Calculations on N on O's site in amorphous In-Ga-Zn oxide (In:Ga:Zn = 1:1:4) (charge +1, as N bonded to an O, with O bonded to Ga at 1.83 Å, Zn at 2.43 Å, and N bonded to Ga at 1.93 Å, Zn at 1.93 Å, Ga at 1.95 Å) with r²SCAN (remark: a learned potential made the glass) yield an oxygen–nitrogen bond length of 1.497 Å, a highest harmonic vibrational frequency of the defect atoms (host fixed) of 877 cm⁻¹, a Bader charge of that O of -0.89 e and a Bader charge of that N of -0.92 e. Calculations on nitrogen substituting for oxygen in amorphous gallium zinc oxide with Ga:Zn = 1:2 (charge +1, as N bonded to an O, with O bonded to Zn at 1.96 Å, Ga at 2.02 Å, and N bonded to Ga at 1.94 Å, Zn at 1.99 Å, Zn at 2.01 Å) with r²SCAN (remark: a learned potential made the glass; the holes would rather be in the valence band) yield an oxygen–nitrogen bond length of 1.529 Å, a highest harmonic vibrational frequency of the defect atoms (host fixed) of 760 cm⁻¹, a Bader charge of that O of -0.91 e and a Bader charge of that N of -0.87 e.